r2SCAN meta-GGA run on La3PtGa5O14 (P321) finished: nearest-neighbour Ga–O distance = 1.81 Å, nearest-neighbour Pt–O distance = 2.02 Å, nearest-neighbour La–O distance = 2.42 Å